{"compound": "orthorhombic Hf₄Al₃Ge₅", "space_group": "Pmm2", "method": "DFT-r2SCAN", "volume per atom [Å^3/atom]": 17.7}
{"compound": "cubic FeIr₃", "space_group": "Pm3̄m", "method": "DFT-r2SCAN", "theoretical density [g/cm3]": 19.05, "energy above the convex hull of competing phases [meV atom⁻¹]": 31, "E_coh per atom [eV atom⁻¹]": 6.59, "DOS at the Fermi level [per eV per atom]": 0.93, "expt.": "density 19.3 g/cm³ (chengdeite, X-ray density)"}
{"compound": "orthorhombic NiPb₃", "space_group": "Pnma", "system": "(001)-oriented surface", "method": "RPBE", "remark": "relaxed again to an a axis 8% longer than its try's", "E_ad of H using RPBE [eV]": 0.26}
{"compound": "orthorhombic RbTlPdI₄", "space_group": "Pmmm", "system": "(010)-oriented surface, against: TiO2", "method": "r²SCAN+rVV10", "remark": "about 0.5 eV more on a face of like energy", "semilocal IP [eV]": 5.31, "electron affinity (semilocal DFT) [eV]": 4.37}